Simulation summary

DFT-r2SCAN run on C1 Pb1 Th2 (10-17) [#166] finished: surface energy = 1.1 J/m²